Computed values

## gaseous ZnEt(NMe2), name: (dimethylamido)(ethyl)zinc
G0W0@ωB97X-D3(BJ)//ωB97X-D3(BJ) results
remark: not checked against measurements
IE of occupied level 8, numbered from the top with degenerate levels merged: 14.5 eV
IE of occupied level 9, numbered from the top with degenerate levels merged: 15.0 eV
IE of occupied level 10, numbered from the top with degenerate levels merged: 15.0 eV
IE of occupied level 11, numbered from the top with degenerate levels merged: 15.2 eV
IE of occupied level 12, numbered from the top with degenerate levels merged: 16.6 eV
IE of occupied level 13, numbered from the top with degenerate levels merged: 16.6 eV

## gaseous BEt3, name: triethylborane
G0W0@ωB97X-D3(BJ)//ωB97X-D3(BJ) results
remark: not checked against measurements
IE of occupied level 8, numbered from the top with degenerate levels merged: 20.2 eV
IE of occupied level 9, numbered from the top with degenerate levels merged: 20.7 eV
IE of occupied level 10, numbered from the top with degenerate levels merged: 23.8 eV
IE of occupied level 11, numbered from the top with degenerate levels merged: 24.4 eV

## gaseous SeH(OMe), name: hydrido(methoxo)selenium
G0W0@ωB97X-D3(BJ)//ωB97X-D3(BJ) results
remark: not checked against measurements
IE of occupied level 8, numbered from the top with degenerate levels merged: 21.5 eV
IE of occupied level 9, numbered from the top with degenerate levels merged: 23.4 eV
IE of occupied level 10, numbered from the top with degenerate levels merged: 31.5 eV

## gaseous Ga(O)Me, name: methyloxogallium
G0W0@ωB97X-D3(BJ)//ωB97X-D3(BJ) results
remark: not checked against measurements
IE of occupied level 8, numbered from the top with degenerate levels merged: 28.2 eV

## gaseous Te(NHMe)(NEtMe), name: (ethylmethylamido)(methylamido)tellurium
G0W0@ωB97X-D3(BJ)//ωB97X-D3(BJ) results
remark: not checked against measurements
IE of occupied level 8, numbered from the top with degenerate levels merged: 14.3 eV
IE of occupied level 9, numbered from the top with degenerate levels merged: 14.8 eV
IE of occupied level 10, numbered from the top with degenerate levels merged: 15.7 eV
IE of occupied level 11, numbered from the top with degenerate levels merged: 16.3 eV
IE of occupied level 12, numbered from the top with degenerate levels merged: 18.4 eV
IE of occupied level 13, numbered from the top with degenerate levels merged: 20.2 eV

## gaseous SnMe3(SiCl3), name: trimethyl(trichlorosilyl)tin
G0W0@ωB97X-D3(BJ)//ωB97X-D3(BJ) results
remark: not checked against measurements
IE of occupied level 8, numbered from the top with degenerate levels merged: 14.4 eV
IE of occupied level 9, numbered from the top with degenerate levels merged: 14.4 eV
IE of occupied level 10, numbered from the top with degenerate levels merged: 15.5 eV
IE of occupied level 11, numbered from the top with degenerate levels merged: 17.6 eV
IE of occupied level 12, numbered from the top with degenerate levels merged: 22.2 eV
IE of occupied level 13, numbered from the top with degenerate levels merged: 22.7 eV